Computed values

c-silicon, substitutional Se dopant neighboring Cl at an interstitial site, charge 0, spin 1/2, about Cs symmetry, nucleus: Si with 1 Cl at 2.06 Å and 3 Si at 2.32 to 2.33 Å, 4.76 Å from the atom with the most spin | HSE06 hybrid DFT (remark: probably depends on the cell's size; sensitive to the k-mesh; the isotropic part lacks core polarization) | ²⁹Si principal hyperfine coupling constant (smallest in magnitude): -16.7 MHz | ²⁹Si principal hyperfine coupling constant (intermediate in magnitude): -17.1 MHz | ²⁹Si principal hyperfine coupling constant of largest magnitude: -20.3 MHz
4H-silicon carbide in P6_3mc, no. 186, vanadium incorporated on the Si sublattice neighboring a C vacancy, 4H polytype, charge -2, spin 1/2, on the hexagonal site of C and the quasi-cubic site of Si, about Cs symmetry, nucleus: Si with 4 C at 1.84 to 1.92 Å, 3.26 Å from the atom with the most spin, mean of 2 alike | HSE06 hybrid DFT (remark: the isotropic part lacks core polarization) | ²⁹Si principal hyperfine coupling constant (smallest in magnitude): -18.6 MHz | ²⁹Si principal hyperfine coupling constant (intermediate in magnitude): -19.0 MHz | ²⁹Si principal hyperfine coupling constant of largest magnitude: -21.3 MHz